The reaction Ge2H6 → GeH2(GeH3)* + H* on amorphous HfO2 with 6.7 OH per nm² (1.19 nm² cell) was studied in r2SCAN+rVV10 (remark: one patch of a glass that a learned potential made; other bonds change too), where its partial charge of the reacting Hf atom at the transition state from Bader analysis equals 2.64 e, its partial charge of the reacting O atom at the transition state from Bader analysis equals -1.30 e, its partial charge of the reacting Ge atom at the transition state from Bader analysis equals 1.24 e and its partial charge of the reacting H atom at the transition state from Bader analysis equals -0.57 e.
Within transition-state theory on rev-vdW-DF2//r2SCAN+rVV10, the reaction WCl5 → WCl4* + Cl* at a full inhibitor layer of aniline (bound by aniline → C6H6N* + ½ H2; 4.5 per nm²) on clean (100)-oriented TiN surface (supercell area 1.78 nm², p_gas = 10 Pa) (remark: not checked against measurements; from a constrained structure, not a true saddle; the top may be a constrained point on the way into the layer; with estimated vibrations) is found to have a log10(k_rev/s⁻¹) at 400 °C of 6.1.
Within transition-state theory on rev-vdW-DF2//r2SCAN+rVV10, bis(cyclopentadienyl)dimethylhafnium adsorbed on a full inhibitor layer of acetylacetone (enol) (bound by Hacac → C5H7O2* + ½ H2; 2.5 per nm²), less one molecule per cell, on bare Ru(0001) surface (supercell area 1.57 nm², p_gas = 10 Pa) (remark: not checked against measurements; with estimated vibrations) is found to have a log10 of the equilibrium fractional coverage of the molecular (non-dissociated) precursor state at 250 °C, ignoring its reactions of -5.5.
Within r2SCAN+rVV10, the reaction Hf(NMe2)4 → Hf(NMe2)3* + NMe2* (Hf(NMe2)4 = tetrakis(dimethylamido)hafnium) at a full inhibitor layer of butanoic acid (bound by nPrCOOH → C4H7O2* + ½ H2; 6.1 per nm²), less one molecule per cell, on bare Cu(111) surface (1.48 nm² periodic slab model) (remark: not checked against measurements; a surface atom is drawn up, over an unknown barrier; the inhibitors move aside, over an unknown barrier) is found to have a reaction energy to the adsorbed products, relative to the separated reactants of 2.33 eV.
Within transition-state theory on optB88-vdW//r2SCAN+rVV10, the reaction Hf(OtBu)4 → Hf(OtBu)3* + OtBu* (Hf(OtBu)4 = tetrakis(tert-butoxo)hafnium) at a full inhibitor layer of butanethiol (bound by BuSH → C4H9S* + ½ H2; 6.1 per nm²), less one molecule per cell, on bare W(110) surface (supercell area 1.48 nm², p_gas = 10 Pa) (remark: not checked against measurements; a surface atom is drawn up, over an unknown barrier; from a constrained structure, not a true saddle; the final products' energy is unknown; the reference layer relaxed to a lower form; with estimated vibrations) is found to have a base-10 logarithm of the per-site net rate in s⁻¹ at 150 °C, assuming no competing reactions of -70.1, a base-10 logarithm of the per-site net rate in s⁻¹ at 250 °C, assuming no competing reactions of -58.1 and a base-10 logarithm of the per-site net rate in s⁻¹ at 350 °C, assuming no competing reactions of -49.9.
Within r2SCAN+rVV10, the reaction N-H* + HfCp(NMe2)3 → N-Hf(C5H5)(NMe2)2* + HNMe2 (HfCp(NMe2)3 = (cyclopentadienyl)tris(dimethylamido)hafnium) on Si(100)-(2×1), with one NH2 and one H on each dimer, and every NH2 on the same side of the row (1.18 nm² cell) (remark: not checked against measurements) is found to have a reaction energy to the adsorbed products, relative to the separated reactants of -0.83 eV, a net reaction energy with reactants and products at infinite separation of -0.65 eV and a desorption energy of the gaseous by-product of 0.18 eV.
H2 adsorbed on amorphous WO3 with 4.1 OH per nm² (a model of tungsten's native oxide), carrying the product of Ru(PhEt)(Et-chd) → Ru(PhEt)* + Et-chd (1.46 nm² cell) was studied in HSE06-D3(BJ)//r2SCAN+rVV10 (remark: not checked against measurements; one patch of a glass that a learned potential made; the precursor's own reaction is doubtful), where its E_ads of the molecule (negative = bound) equals -0.12 eV.
Within transition-state theory on rev-vdW-DF2//r2SCAN+rVV10 (no better than guessing on published processes), the initial uptake of bis(hexafluoroacetylacetonato)copper with no inhibitor on bare Cu(111) surface versus a methylated amorphous SiO2 surface used to model SiOCH, with 2.8 Si-CH3 and 1.4 OH per nm² (precursor partial pressure 10 Pa) (remark: this method missed its lab check on sticking probabilities; first steps on ideal surfaces, not a film's selectivity; one patch of a glass that a learned potential made; the slab may have a lower form; this approach missed its lab check on selectivity; uptake on Cu(111) may be too high) is found to have a log10 of the ratio of the uptake rate on Cu(111) to that on SiOCH at 150 °C of 9.4.
Within transition-state theory on r2SCAN+rVV10, the reaction [C6H5O]* + Ru(tmm)(CO)3 → [C6H5O]Ru(tmm)(CO)2* + CO (Ru(tmm)(CO)3 = tricarbonyl(trimethylenemethane)ruthenium) at a full inhibitor layer of phenol (bound by phenol + OH* → C6H5O* + H2O; 4.1 per nm²) on amorphous SiO2 with 4.1 OH per nm² (1.45 nm² cell, gas at 10 Pa) (remark: not checked against measurements; from a constrained structure, not a true saddle; one patch of a glass that a learned potential made; the slab has a lower form; with estimated vibrations) is found to have an Arrhenius activation energy at 250 °C, relative to the adsorbed state of 4.50 eV, a log10 of the prefactor of the reaction from the adsorbed state in s⁻¹ at 250 °C of 11.9, a base-10 logarithm of the unimolecular rate constant from the adsorbed state in s⁻¹ at 250 °C of -31.5 and a log10 of the reaction probability per surface collision at 250 °C of -44.8.
Within transition-state theory on optB88-vdW//r2SCAN+rVV10, bis(ethylcyclopentadienyl)ruthenium adsorbed on a full inhibitor layer of butanethiol (bound by BuSH + OH* → C4H9S* + H2O; 5.8 per nm²), less one molecule per cell, on hydroxyl-covered hexagonal La2O3(0001) (OH coverage 10.0 nm⁻²) (1.20 nm² periodic slab model) (remark: not checked against measurements; the slab has a lower form; the surface has many forms, and lower ones may exist; with estimated vibrations) is found to have an Arrhenius activation energy for molecular desorption (250 °C) of 0.96 eV, a log10 of the rate constant for non-dissociative desorption in s⁻¹ at 150 °C of 6.7, a log10 of the rate constant for non-dissociative desorption in s⁻¹ at 250 °C of 9.0 and a log10 of the rate constant for non-dissociative desorption in s⁻¹ at 350 °C of 10.4.
The reaction O-H* + MoO2(acac)2 → O-MoO2(acac)* + Hacac (MoO2(acac)2 = bis(acetylacetonato)dioxomolybdenum) at a full inhibitor layer of acetic acid (bound by AcOH + OH* → C2H3O2* + H2O; 5.4 per nm²) on OH-terminated amorphous Al2O3 (7.2 OH nm⁻²) (1.11 nm² periodic slab model) was studied in optB88-vdW//r2SCAN+rVV10 (remark: not checked against measurements; crowded by its periodic images; one patch of a glass that a learned potential made; the inhibitors move aside, over an unknown barrier; the reference layer relaxed to a lower form; the slab has a lower form), where its activation energy from the adsorbed state equals 2.62 eV.
Bis(cyclopentadienyl)ruthenium adsorbed on OH-terminated amorphous InGaZnO4 (6.9 OH nm⁻²) (supercell area 1.16 nm², p_gas = 10 Pa) was studied in transition-state theory on rev-vdW-DF2//r2SCAN+rVV10 (remark: not checked against measurements; one patch of a glass that a learned potential made; the slab has a lower form), where its log10 of the equilibrium fractional coverage of the molecular (non-dissociated) precursor state at 250 °C, ignoring its reactions equals -5.3.